Calculated properties

Y2ThFeC3 (P4/mmm), (112) surface / r²SCAN / vacuum work function 2.71 eV
V2Al5C5 (P63/mmc), (0001) facet / r²SCAN / vacuum work function 3.09 eV
MgHfTa2N4 (Pmma), (201) facet / r²SCAN / vacuum work function 3.57 eV
CmNi (Cmcm), (010) facet / r²SCAN / vacuum work function 2.60 eV
TiV2In (Fm-3m), (100) facet / r²SCAN / vacuum work function 3.94 eV
Hf2TaFe8Al (P-4m2), (112) facet / r²SCAN / vacuum work function 4.01 eV
AuIrO2 (R-3m), (10-14) facet / r²SCAN / vacuum work function 6.11 eV
MnRu3 (P63/mmc), (20-21) facet / r²SCAN / vacuum work function 4.73 eV
Hf4VC3As2 (P-3m1), (10-10) facet / PBEsol / vacuum work function 3.83 eV
WCoBe (Imma), (103) facet / r²SCAN / vacuum work function 4.70 eV
RuCuZn2 (Fm-3m), (331) facet / r²SCAN / vacuum work function 4.68 eV
VGe (P213), (110) surface / r²SCAN / vacuum work function 4.80 eV
Mn3Pd4In (Pmma), (210) surface / r²SCAN / vacuum work function 4.20 eV
CoSi (P21/c), (011) facet, no spin / r²SCAN / vacuum work function 5.03 eV; vs observed: CoSi (P213): work function = 4.87 eV (polycrystal)
Mn2C (Pbcn), (111) facet / r²SCAN / vacuum work function 3.81 eV
Sc2Co3Si (P63/mmc), (10-10) facet, no spin / PBEsol / vacuum work function 3.62 eV
MnFe (R-3m), (10-14) facet / r²SCAN / vacuum work function 4.05 eV
Ta2Mn3Al (R-3m), (02-21) facet / r²SCAN / vacuum work function 4.44 eV
Cr4Pd (I4/mmm), (001) facet / r²SCAN+rVV10 / vacuum work function 4.34 eV
Ni2Pd7Sb (C2/m), (311) facet / r²SCAN / vacuum work function 4.82 eV
Mn3Cu4Si (P-6m2), (11-20) facet / r²SCAN / vacuum work function 3.86 eV
LiFe4N4 (I4/m), (310) facet / r²SCAN / vacuum work function 4.76 eV
HfTiMnNiSi2 (P21/m), (10-1) facet / r²SCAN+rVV10 / vacuum work function 4.06 eV
MnFe3Al (P21/c), (12-3) surface / r²SCAN / vacuum work function 4.60 eV